{"compound": "KCoO2", "space_group": "P63/mmc, no. 194", "method": "r2SCAN+U", "density [g/cm³]": 4.91, "decomposition energy ΔEd (compound minus competing phases) [meV per atom]": 73, "experiment": "KCoO2 (tetragonal, P4/nmm): density 3.65 g/cm³ (powder, directly measured, not X-ray density)"}
{"compound": "In7Ga8SbP16", "space_group": "C2, no. 5", "system": "without spin polarization", "method": "r2SCANh", "density [g/cm³]": 4.48}
{"compound": "Nb3Os2Ir3", "space_group": "P42/n, no. 86", "method": "r²SCAN", "density [g/cm³]": 16.67, "E_coh per atom [eV atom⁻¹]": 7.49, "DOS at EF [per eV per atom]": 0.73}
{"compound": "EuAg7Cd4InSn3Te12S4", "space_group": "P1", "method": "r2SCAN+rVV10", "density [g/cm³]": 5.86, "decomposition energy ΔEd (compound minus competing phases) [meV per atom]": 100, "E_coh per atom [eV atom⁻¹]": 3.04}
{"compound": "AgAuIn2Te4", "space_group": "I-42m", "method": "r2SCAN+rVV10", "density [g/cm³]": 6.54, "decomposition energy ΔEd (compound minus competing phases) [meV per atom]": 29, "E_coh per atom [eV atom⁻¹]": 3.04, "DOS at EF [per eV per atom]": 0.00}
{"compound": "ordered Ga0.5Al0.5IrTe4", "space_group": "P2, no. 3", "method": "r2SCAN+D4", "density [g/cm³]": 8.12, "decomposition energy ΔEd (compound minus competing phases) [meV per atom]": 77, "DOS at EF [per eV per atom]": 0.36}
{"compound": "CaBi12BeTe21", "space_group": "R3, no. 146", "method": "vdW-DF-cx", "density [g/cm³]": 7.47, "decomposition energy ΔEd (compound minus competing phases) [meV per atom]": 55, "DOS at EF [per eV per atom]": 0.47}
{"compound": "Ca3Te2Se", "space_group": "P63/mmc", "method": "r2SCAN+rVV10", "density [g/cm³]": 4.19, "decomposition energy ΔEd (compound minus competing phases) [meV per atom]": 57, "E_coh per atom [eV atom⁻¹]": 4.40}
{"compound": "Sc2GeS", "space_group": "R-3m, no. 166", "method": "r²SCAN", "density [g/cm³]": 4.15, "decomposition energy ΔEd (compound minus competing phases) [meV per atom]": 24, "E_coh per atom [eV atom⁻¹]": 5.24, "DOS at EF [per eV per atom]": 0.20}
{"compound": "BaSrCuH5", "space_group": "Ama2", "method": "r2SCAN+rVV10", "density [g/cm³]": 4.09, "decomposition energy ΔEd (compound minus competing phases) [meV per atom]": -2, "E_coh per atom [eV atom⁻¹]": 3.03}
{"compound": "ordered TiGe0.5Si1.5", "space_group": "Amm2, no. 38", "method": "r²SCAN", "density [g/cm³]": 4.77, "decomposition energy ΔEd (compound minus competing phases) [meV per atom]": 49, "E_coh per atom [eV atom⁻¹]": 5.03, "DOS at EF [per eV per atom]": 0.24}
{"compound": "La3SbN", "space_group": "Pnma", "method": "r²SCAN", "density [g/cm³]": 6.70, "E_coh per atom [eV atom⁻¹]": 5.06, "DOS at EF [per eV per atom]": 0.43}
{"compound": "Mg2GeTe4", "space_group": "I-4", "method": "r2SCAN+rVV10", "density [g/cm³]": 4.58, "decomposition energy ΔEd (compound minus competing phases) [meV per atom]": 58, "E_coh per atom [eV atom⁻¹]": 3.09}
{"compound": "Ba3Ta4O12", "space_group": "P4/mmm", "method": "r²SCAN", "density [g/cm³]": 8.34, "decomposition energy ΔEd (compound minus competing phases) [meV per atom]": 24, "E_coh per atom [eV atom⁻¹]": 7.00, "DOS at EF [per eV per atom]": 0.19}
{"compound": "LaAcCoAlO6", "space_group": "P4/nmm, no. 129", "method": "r²SCAN", "density [g/cm³]": 8.15, "decomposition energy ΔEd (compound minus competing phases) [meV per atom]": 5, "E_coh per atom [eV atom⁻¹]": 6.36}
{"compound": "ordered MgTe0.25Se0.75", "space_group": "I-42m, no. 121", "method": "r2SCAN+rVV10", "density [g/cm³]": 3.46, "decomposition energy ΔEd (compound minus competing phases) [meV per atom]": 29, "E_coh per atom [eV atom⁻¹]": 3.57}